Computed values

DFT (r2SCAN) gives a nanosheet of ReWS₄ (remark: doubtful: it includes the strain energy of another functional's geometry) a ΔEf of -0.60 eV/atom.

r²SCAN+D3(BJ) predicts that In₄S₃Se₃ (P2/m) has a ΔEf of -0.73 eV/atom.

DFT (r2SCAN) predicts that GeSiO₄ (I-4) has a ΔEf of -2.31 eV/atom.

DFT (PBE) gives HfMn6Ga6 (P6/mmm) (remark: doubtful: it includes the strain energy of another functional's geometry) a ΔEf of -0.15 eV/atom.

SCAN predicts that AlSc₃Y₃N₇ (R3m) (remark: doubtful: it includes the strain energy of another functional's geometry) has a ΔEf of -1.93 eV/atom.

vdW-DF gives ScAgO₂ (I4₁/amd) a ΔEf of -2.29 eV/atom.

DFT (PBE) predicts that NaLiTa2O6 (R3) (remark: doubtful: it includes the strain energy of another functional's geometry) has a ΔEf of -2.64 eV/atom.

DFT-LDA gives Mo₃WS₈ (Pmm2) (remark: doubtful: it includes the strain energy of another functional's geometry) a ΔEf of -1.09 eV/atom.

DFT (r2SCAN) gives Co4GePt (P-6m2) (remark: doubtful: it includes the strain energy of another functional's geometry) a ΔEf of 0.07 eV/atom.

DFT (PBEsol) gives SrGeP2 (P3m1) a ΔEf of -0.11 eV/atom.

DFT (PBE) gives PbSnSTe (R3m) (remark: doubtful: it includes the strain energy of another functional's geometry) a ΔEf of -0.29 eV/atom.

DFT (PBEsol) predicts that Al₃S₄ (Fd-3m) has a ΔEf of -0.97 eV/atom.

WC predicts that Ba2ZrTiO6 (P4/mmm) (remark: doubtful: it includes the strain energy of another functional's geometry) has a ΔEf of -3.40 eV/atom.

MACE-MPA-0 (machine-learned potential) predicts that La4Mn3NiSi4 (Pmm2) has a ΔEf of -0.58 eV/atom.

DFT (PBEsol) gives Nb₂TaC₃ (Cm) a ΔEf of -0.22 eV/atom.

DFT (PBEsol) predicts that AgZnPt₂ (P4/mmm) has a ΔEf of -0.23 eV/atom.

vdW-DF2 predicts that MoWS₂Se₂ (P3m1) (remark: doubtful: it includes the strain energy of another functional's geometry) has a ΔEf of -0.59 eV/atom.

MACE-MPA-0 (machine-learned potential) gives SnGe₂Si₃N₈ (Pm) a ΔEf of -0.52 eV/atom.

rev-vdW-DF2 predicts that CrPC (R-3m) has a ΔEf of 0.44 eV/atom.

DFT (PBEsol) gives Zr₂SrBaS₆ (P-6m2) a ΔEf of -1.75 eV/atom.

DFT (PBEsol) predicts that KAsO₂ (potassium arsenite) (R-3m) has a ΔEf of -1.10 eV/atom.

DFT (PBE) gives WHfSe₅ (I4mm) a ΔEf of -0.24 eV/atom.

AM05 gives Mg₂Na₂CS (P4mm) a ΔEf of -0.15 eV/atom.

DFT (PBE) gives Ti₄Zr₅HfSi₆ (Amm2) a ΔEf of -0.85 eV/atom.